Q: What does HSEsol give for monoclinic Fe3Co6Ni2Pd4 intermetallic (Cm, No. 8) (ordering with Cm symmetry, 67% of pairs unlike) (remark: doubtful: the cells may be in different spin or electronic states, so their differences needn't come from the stated change)?
A: The electronic density of states near the Fermi level (within about 0.4 eV) is 0.370 states/eV per atom and the spin polarisation in the vicinity of the Fermi level is -43.27 %.

Task: estimate the AK13 result for rhombohedral Sn2HgZn2Te5 (tin mercury zinc telluride) (R3m, No. 160).
Answer: electron effective mass 0.82 m_0

Q: What does DFT (r2SCAN) give for LaAu2AgGa2 (P-3m1)?
A: The electronic density of states near the Fermi level (within about 0.2 eV) is 0.472 states/eV per atom.

Task: estimate the LAK result for orthorhombic WAs2 (tungsten arsenide) (Cmc21, No. 36).
Answer: electronic density of states near the Fermi level (within about 0.2 eV) 0.163 states/eV per atom

Task: estimate the DFT (r2SCAN) result for monoclinic TiRh2Al5 intermetallic (Cm, No. 8) (+1.6% axial strain along [001] at fixed cross-section).
Answer: nearest-neighbor distance averaged over all atoms 2.561 Å, minimum first-shell distance around Ti 2.705 Å and longest Ti–neighbour distance in the first coordination sphere 3.406 Å

Q: What does HSEsol give for hexagonal Ru6BSi2 (P-62m, No. 189)?
A: The electronic density of states near the Fermi level (within about 0.2 eV) is 0.481 states/eV per atom.

Q: What does PBEsol+DMFT give for Ru4ZnGa5 (P4/mmm)?
A: The max. long-lived d moment (PM state) is 0.140 Bohr magnetons, the largest equal-time local magnetic moment of any d shell is 1.455 Bohr magnetons and the quasiparticle mass enhancement is 1.188.

Q: What does DFT-PBEsol give for monoclinic BaSiP2O8 (C2/m, No. 12)?
A: The calculated band gap Eg is 5.52 eV.